DFT results

HSE06 run on H at an interstitial site in amorphous In-Zn oxide (In:Zn = 1:2 at. ratio), mean over 5 sites with 3 Zn around the hydroxyl's O, Fermi level at the conduction band minimum, against ½H2 (remark: a learned potential made the glass; not checked against measurements) finished: defect formation energy E^f[X^q] for q = +1 = -0.98 eV
DD-PBE0 run on one absorbed water molecule (undissociated or split into a hydroxyl pair) in an amorphous oxide with cation ratio In:Ga:Zn = 1:1:2, at a site beside a void where it rests at charge 0 as two hydroxyls, with O bonded to Ga at 1.87 Å, Zn at 2.03 Å, and O bonded to Zn at 2.04 Å, Zn at 2.19 Å, In at 2.19 Å, Fermi level at the conduction band minimum, against water vapour (remark: a learned potential made the glass; not checked against measurements, and a related check on crystals missed; without dispersion; one site in one model; includes a lasting rearrangement of the glass) finished: defect formation energy E^f[X^q] for q = 0 = -0.81 eV
HISS run on interstitial O near the interface of SiO2 on Si(110), 0.3 Å into the Si from interface 1, bonded to 3 Si at charge +2, bonded to 2 Si at charge 0, Fermi level at the VBM of Si, against O2 molecules (remark: one site in one model; not checked against measurements) finished: E^f (q = 0) = -4.23 eV
r2SCAN run on an interstitial O2 molecule in amorphous In-Ga-Zn oxide (In:Ga:Zn = 5:1:3), at a site beside a void where it rests at charge 0 as a triplet O2 molecule, with O bonded to no metal, and O bonded to no metal, Fermi level at the conduction band minimum, against O2 gas (remark: a learned potential made the glass; not checked against measurements, and a related check on crystals missed; without dispersion; one site in one model) finished: defect formation energy E^f[X^q] for q = 0 = 0.33 eV, defect formation energy E^f[X^q] for q = -1 = 0.39 eV, defect formation energy E^f[X^q] for q = -2 = 0.83 eV
optB88-vdW//rev-vdW-DF2 run on adsorbed CH₂N on Mo(110) (remark: the same calculation in rev-vdW-DF2 missed its lab check) finished: formation energy referenced to gas-phase CH₄, NH₃ and H₂ = -0.18 eV
r2SCAN run on H interstitial near the nitrided SiO₂/4H-SiC interface on the polar (0001) and (000-1) faces, 1.5 Å into the amorphous SiO2 from interface 1, the Si face, (0001), of 4H-SiC against nitrided SiO2, bonded to 1 C at charge +2, bonded to 1 C at charge -1, Fermi level at the VBM of 4H-SiC, against H2 molecules (remark: one site in one model; includes a wider rearrangement of the stack; not converged with the cell's size; not checked against measurements) finished: E^f (q = +1) = -2.12 eV
r²SCAN+rVV10//rev-vdW-DF2 run on Al(dmap)(CH3) adsorbed on Cu(111), dmap: 1-dimethylamino-2-propoxide (remark: the same calculation in rev-vdW-DF2 missed its lab check) finished: formation energy relative to Al(s), CH₄(g), H₂O(g), NH₃(g) and H₂(g) = 2.75 eV
HISS run on F occupying the oxygen site in amorphous 4:2:3 In-Ga-Zn oxide, at an O site originally bonded to Zn at 1.92 Å, Zn at 1.99 Å, Zn at 2.00 Å, In at 2.17 Å, Fermi level at the conduction band minimum, against ½F2 and ½O2 (remark: a learned potential made the glass; not checked against measurements; one site in one model) finished: defect formation energy E^f[X^q] for q = +1 = -0.69 eV
optB88-vdW//rev-vdW-DF2 run on adsorbed CCHC on Ru(0001) with preadsorbed CO at 3.9 per nm², 1.02 nm² cell (remark: the same calculation in rev-vdW-DF2 missed its lab check on clean surfaces) finished: formation energy relative to CH₄(g) and H₂(g) = 3.50 eV, change in adsorption energy relative to the clean surface (positive = weaker binding) = 0.08 eV
rev-vdW-DF2 run on CHC adspecies on the Si termination of CoSi₂(111) (remark: this method missed its lab check) finished: formation energy relative to CH₄(g) and H₂(g) = 3.26 eV
r²SCAN+rVV10//rev-vdW-DF2 run on CH₂ adsorbed on δ-Ni₂Si(100) (b < a < c setting) with Ni termination (remark: the same calculation in rev-vdW-DF2 missed its lab check) finished: formation energy relative to CH₄(g) and H₂(g) = 1.01 eV
r2SCAN run on N on O's site in amorphous InGaZnO4 (cooled at 3 K/ps), at an O site originally bonded to Zn at 1.97 Å, In at 2.10 Å, In at 2.27 Å, In at 2.45 Å, Fermi level at the conduction band minimum, against ½N2 and ½O2 (remark: a learned potential made the glass; not checked against measurements, and a related check on crystals missed; one site in one model) finished: defect formation energy E^f[X^q] for q = +1 = 5.24 eV, defect formation energy E^f[X^q] for q = -1 = 4.16 eV
r2SCAN run on an interstitial O2 molecule in amorphous In-Zn oxide (In:Zn = 1:1), at a site beside a void where it rests at charge 0 as a triplet O2 molecule, with O bonded to no metal, and O bonded to no metal, Fermi level at the conduction band minimum, against O2 gas (remark: a learned potential made the glass; not checked against measurements, and a related check on crystals missed; without dispersion; one site in one model; in a larger cell the conduction band may take its electrons) finished: defect formation energy E^f[X^q] for q = -2 = 0.43 eV
optB88-vdW//rev-vdW-DF2 run on SiHCl on the Si-terminated PtSi(011) surface (axes b < a < c) (remark: the same calculation in rev-vdW-DF2 missed its lab check) finished: formation energy referenced to gas-phase SiH₄, HCl and H₂ = -1.42 eV
HSE06 (relaxed in HSE06) run on N on O's site in amorphous In-Ga-Zn oxide (In:Ga:Zn = 5:1:6), at an O site originally bonded to Ga at 1.82 Å, Zn at 1.85 Å, In at 2.06 Å, Fermi level at the conduction band minimum, against ½N2 and ½O2 (remark: a learned potential made the glass; not checked against measurements, and a related check on crystals missed; one site in one model) finished: defect formation energy E^f[X^q] for q = +1 = 4.80 eV, defect formation energy E^f[X^q] for q = 0 = 4.46 eV, defect formation energy E^f[X^q] for q = -1 = 3.88 eV
r²SCAN+rVV10//rev-vdW-DF2 run on CNH adsorbed on Si-terminated hexagonal MoSi2(10-11) (remark: the same calculation in rev-vdW-DF2 missed its lab check) finished: formation energy referenced to gas-phase CH₄, NH₃ and H₂ = 1.63 eV
optB88-vdW//rev-vdW-DF2 run on NH on Si/Ti-terminated Ti₅Si₃(0001) (remark: the same calculation in rev-vdW-DF2 missed its lab check; the program warned about an electronic state) finished: formation energy relative to NH₃(g) and H₂(g) = -2.06 eV
optB88-vdW//rev-vdW-DF2 run on CHCHC adsorbed on Si-terminated TaSi2(10-12) (remark: the same calculation in rev-vdW-DF2 missed its lab check; the surface itself rearranges) finished: formation energy relative to CH₄(g) and H₂(g) = 2.55 eV
HISS run on interstitial F in amorphous In-Ga oxide (In:Ga = 3:1), at a site where it rests at charge -1 as a fluoride ion, with F bonded to Ga at 2.02 Å, In at 2.22 Å, Ga at 2.33 Å, Fermi level at the conduction band minimum, against ½F2 (remark: a learned potential made the glass; not checked against measurements; one site in one model) finished: defect formation energy E^f[X^q] for q = -1 = -2.77 eV
HISS run on O vacancy near the amorphous Al₂O₃/amorphous InGaZn₄O₇ interface, 1.0 Å into the amorphous InGaZn4O7 from interface 1, at a site bonded to 1 Al + 2 Ga + 1 Zn, Fermi level at the VBM of amorphous InGaZn4O7, against O2 molecules (remark: one site in one model; not converged with the cell's size; not checked against measurements) finished: E^f (q = +1) = 2.13 eV, E^f (q = 0) = 4.40 eV
optB88-vdW//rev-vdW-DF2 run on adsorption system SiH₂OC(CF₃)(CHC(CF₃)(O)) on iridium (111) (remark: the same calculation in rev-vdW-DF2 missed its lab check; a pose with a barely broken bond is lower; some starts fell apart, so it may be short-lived) finished: formation energy, gas references H₂O, CH₄, SiH₄, HF and H₂ = 6.39 eV
RPBE//rev-vdW-DF2 run on CH₂C on Co/Si-terminated CoSi(100) (remark: the same calculation in rev-vdW-DF2 missed its lab check) finished: formation energy relative to CH₄(g) and H₂(g) = 3.13 eV
r²SCAN+rVV10//rev-vdW-DF2 run on adsorbed CH₃CHNHCH₃ on Rh(111) (remark: the same calculation in rev-vdW-DF2 missed its lab check; the slab's lower magnetic state isn't used) finished: formation energy referenced to gas-phase CH₄, NH₃ and H₂ = 1.42 eV
HISS run on F on O's site in amorphous In-Ga-Zn oxide (In:Ga:Zn = 3:1:1), at an O site originally bonded to Ga at 1.85 Å, Ga at 1.95 Å, In at 2.16 Å, Fermi level at the conduction band minimum, against ½F2 and ½O2 (remark: a learned potential made the glass; not checked against measurements; one site in one model) finished: defect formation energy E^f[X^q] for q = +1 = -1.75 eV, defect formation energy E^f[X^q] for q = -1 = 0.96 eV
optB88-vdW//rev-vdW-DF2 run on Ti(CH3CH(CH3)O) adsorbed on Si-terminated C49-TiSi2(021) (axes a < c < b) (remark: the same calculation in rev-vdW-DF2 missed its lab check) finished: formation energy (reference phases: Ti(s), CH₄(g), H₂O(g), H₂(g)) = -0.58 eV
r2SCAN run on O interstitial near the amorphous HfO₂/amorphous InGaZnO₄ interface, 3.9 Å into the amorphous HfO2 from interface 1, bonded to 3 Hf + 1 O at charge +2, bonded to 3 Hf at charge -2, Fermi level at the VBM of amorphous InGaZnO4, against O2 molecules (remark: one site in one model; not converged with the cell's size; not checked against measurements) finished: E^f (q = +2) = -0.78 eV, E^f (q = 0) = 0.26 eV, E^f (q = -1) = 1.98 eV
HISS run on interstitial H near the SiO₂/Si₀.₇₅Ge₀.₂₅(001) interface, with the Si₀.₇₅Ge₀.₂₅ strained to Si, 1.0 Å into the Si0.75Ge0.25 from interface 2, bonded to 1 O at charge +1, bonded to 1 Si at charge -1, Fermi level at the VBM of Si0.75Ge0.25, against H2 molecules (remark: one site in one model; its depth differs with its charge; not checked against measurements) finished: E^f (q = +1) = 0.58 eV, E^f (q = -1) = 2.30 eV
optB88-vdW//rev-vdW-DF2 run on adsorbed CH₃N(CH)CH₂ on Ni(111) (remark: the same calculation in rev-vdW-DF2 missed its lab check) finished: formation energy referenced to gas-phase CH₄, NH₃ and H₂ = 2.98 eV
optB88-vdW//rev-vdW-DF2 run on BO adsorbed on Si-terminated NbSi2(10-12) (remark: the same calculation in rev-vdW-DF2 missed its lab check) finished: formation energy referenced to gas-phase BH₃, H₂O and H₂ = -1.87 eV
DD-PBE0 run on one added water molecule (whole or as two hydroxyls) in amorphous Ga2O3, at a site beside a void where it rests at charge 0 as two hydroxyls, with O bonded to Ga at 1.90 Å, Ga at 1.92 Å, and O bonded to Ga at 1.87 Å, Ga at 2.25 Å, Fermi level at the conduction band minimum, against water vapour (remark: a learned potential made the glass; not checked against measurements, and a related check on crystals missed; without dispersion; one site in one model) finished: defect formation energy E^f[X^q] for q = 0 = -1.11 eV
r2SCAN run on N occupying the oxygen site in amorphous 1:3:2 In-Ga-Zn oxide, at an O site originally bonded to Ga at 1.84 Å, Zn at 1.88 Å, In at 2.22 Å, Fermi level at the conduction band minimum, against ½N2 and ½O2 (remark: a learned potential made the glass; not checked against measurements, and a related check on crystals missed; one site in one model) finished: defect formation energy E^f[X^q] for q = +1 = 6.00 eV, defect formation energy E^f[X^q] for q = -1 = 3.37 eV
RPBE//rev-vdW-DF2 run on SiH₃SiH₂ on Ni/Si-terminated NiSi(111) (remark: the same calculation in rev-vdW-DF2 missed its lab check) finished: formation energy relative to SiH₄(g) and H₂(g) = -0.38 eV